First-principles data

According to HSE, rhombohedral Cl6PtRa (R-3m) (+1.5% biaxial strain in the (0001) plane, other dimensions held) has a calculated smallest direct gap of 3.090 eV, a median energy of the optical transitions of 8.927 eV, an energy relative to the unstrained cell of 0.410 meV/atom and a mean in-plane stress, positive in tension of 0.322 GPa.
According to GGA-PBEsol, chalcopyrite AlCuSe2 (-1.5% biaxial strain in the (100) plane) has a calculated smallest direct gap of 0.967 eV. Measurements on unstrained AlCuSe2 (chalcopyrite, I-42d) find a band gap of 2.67 eV.